First-principles data

Formula, Symmetry, System, Method, Average distance between Se and its 6 nearest neighbours [Å]
ordered Sn0.5Ge0.5Se0.5S0.5, No. 6, periodic 3/3 multilayer, PBE, 2.957